First-principles data

* bare W(100) slab, one impact of a neutral 25 eV He atom, θ = 0°, trajectory passing 1.45 Å from one outermost W and 1.70 Å from a second outermost W, substrate at 0 K, snapshot at the projectile's peak force: r2SCAN+rVV10 on r2SCAN geometries (remark: not checked against measurements; one trajectory, not a mean) potential energy change ΔE$_{pot}$ from the resting slab and far-off projectile 19.29 eV
* clean Si$_{0.5}$Ge$_{0.5}$(100) p(2x2) slab with tilted dimers, one impact of a neutral 50 eV Ar atom, incident 75° off normal, on a line 1.37 Å from Ge 1.4 Å below the top and 1.78 Å from Si 0.9 Å below the top, slab at 0 K, at peak force on the projectile: PBEsol on r2SCAN geometries (remark: not checked against measurements; one trajectory, not a mean) potential energy change ΔE$_{pot}$ from the resting slab and far-off projectile 5.01 eV
* rearranged amorphous Si$_{3}$N$_{4}$ with NH$_{2}$ and NH groups, one impact of a neutral 25 eV Cl atom, normal incidence, impact line 1.12 Å from a N atom 4.2 Å below the top and 0.41 Å from a Si atom 5.2 Å below the top, slab at 0 K, at peak force on the projectile: PBEsol on r2SCAN geometries (remark: not checked against measurements; one trajectory, not a mean; a learned potential made the glass) potential energy change ΔE$_{pot}$ from the resting slab and far-off projectile 9.89 eV
* Si(111):CH$_{3}$ (1 ML, atop every top Si), one impact of a neutral 50 eV Ar atom, incidence along the normal, impact parameter b = 0.96 Å to H at height 2.3 Å above the top and b = 0.99 Å to H at height 2.3 Å above the top, aimed 0.1 Å from the highest Si atom, slab at 0 K, at maximum projectile force: PBEsol on r2SCAN geometries (remark: not checked against measurements; one trajectory, not a mean) potential energy change ΔE$_{pot}$ from the resting slab and far-off projectile 12.02 eV
* clean ($\bar{1}$11) surface of monoclinic HfO$_{2}$, one impact of a neutral 50 eV Ar atom, incident at 75° from the normal, on a line that passes 0.52 Å from O at the top and 1.84 Å from Hf 0.9 Å below the top, slab at 0 K, at the moment of the greatest force on the projectile: r²SCAN (remark: not checked against measurements; one trajectory, not a mean) potential energy change ΔE$_{pot}$ from the resting slab and far-off projectile 14.16 eV
* bare Mo(110) slab, one impact of a neutral 25 eV Xe atom, normal incidence, impact line 0.87 Å from a top Mo atom and 0.84 Å from another Mo atom 2.1 Å below the top, slab at 0 K, at peak force on the projectile: RPBE on r2SCAN geometries (remark: not checked against measurements; one trajectory, not a mean) potential energy change ΔE$_{pot}$ from the resting slab and far-off projectile 11.02 eV